{"formula": "silicon (Si)", "case": "Pd–H defect pair (Pd_Si–H_i), charge 0, spin 1/2, about C1 symmetry, nucleus: Si with 3 Si at 2.33 to 2.37 Å, 1 Pd at 2.41 Å and 1 H at 2.57 Å, with the most spin", "xc": "r2SCAN on HSE06 geometries", "net spin on the atom (in its Voronoi cell) [electrons]": 0.226}